| Formula | Space group | observed | Theory | Remark | Formation energy [eV atom⁻¹] |
|---|---|---|---|---|---|
| rhombohedral CdTlAsSe | R3m, no. 160 | - | r²SCAN | - | -0.32 |
| monoclinic LuScTi$_{2}$O$_{7}$ | C2, no. 5 | - | SevenNet-0+D3(BJ) (machine-learned potential) | - | -3.40 |
| trigonal Hf$_{4}$Al$_{2}$CB | P$\bar{3}$m1, no. 164 | - | r²SCAN+rVV10 | doubtful: it includes the strain energy of another functional's geometry | -0.61 |
| tetragonal Zn$_{4}$SnSe$_{5}$ | I4/mmm, no. 139 | - | HSE06 | - | -0.47 |
| rock-salt BaSe | Fm-3m | formation enthalpy = -89 kcal/mol, or -1.93 eV/atom (298.15 K) | LAK | - | -2.33 |
| rhombohedral Sc$_{3}$InS$_{6}$ | R3, no. 146 | - | MACE-MPA-0 (machine-learned potential) | - | -1.53 |
| cubic Sr$_{4}$BrCl$_{7}$ | P$\bar{4}$3m, no. 215 | - | PET-OMAD-S (machine-learned potential) | - | -2.51 |
| tetragonal Ga$_{4}$AsBi$_{3}$ | I$\bar{4}$2m, no. 121 | - | HSE06 | - | -0.12 |
| monoclinic Y$_{3}$Ga$_{2}$InN$_{6}$ | C2/m, no. 12 | - | PET-MAD-S 1.6 (machine-learned potential) | - | -0.96 |
| orthorhombic Ti$_{2}$In | Cmcm, no. 63 | - | r²SCAN+SOC | - | -0.21 |
| tetragonal CaLaLuZn | I4/mmm, no. 139 | - | BEEF-vdW | - | -0.10 |
| tetragonal PbSe$_{2}$ | I4/mcm, no. 140 | - | RPA@r²SCAN | - | -0.41 |
| Y4Zr2C5N | Cm | - | PET-OMat-S (machine-learned potential) | - | -0.57 |
| tetragonal Ga$_{2}$STe$_{2}$ | I4$_{1}$md, no. 109 | - | HSE06 | - | -0.48 |
| trigonal Mo$_{3}$TiC$_{2}$Sn$_{2}$ | P3m1, no. 156 | - | PBEsol+SOC | doubtful: it includes the strain energy of another functional's geometry | -0.28 |
| monoclinic Cu$_{2}$CdSiSTe$_{3}$ | Cm, no. 8 | - | AM05 | doubtful: it includes the strain energy of another functional's geometry | -0.21 |